OH-terminated α-cristobalite SiO2(101) with 4.9 single Si-OH groups per nm², band of the Si-O stretch of OH bonded to Si (mixed with the motion of the slab's own bonds; the higher in wavenumber of 2 such; one mode per cell) at the reacting site after the step O-HfI3* + H2S → O-HfI2(SH)* + HI (earlier: HfI4 binds at O-H and loses I as HI), 1.6 nm² surface cell by DFT (PBEsol) (remark: the product may have lower forms) => average bond length for the stretching mode 1.619 Å